| Crystal | Space group | Theory | Magnetic moment [μB per atom] |
|---|---|---|---|
| lithium strontium selenide (Li2SrSe2) | P-3m1 | DFT (r2SCAN) | 0.00 |